Simulation summary

HSE06 run on Pb4Sn2SeSTe4 [Cm] (remark: doubtful: it includes the strain energy of another functional's geometry) finished: energy of mixing from Pb2SnSeTe2 and Pb2SnSTe2 in the Cm structure = 0.613 meV/atom